Computed values

| crystal | space group | system | functional | RPA adsorption energy of N [eV] |
|---|---|---|---|---|
| MgMoB4 | Immm | (112) surface, sites: 1 | RPA, on RPBE's structures | -0.80 |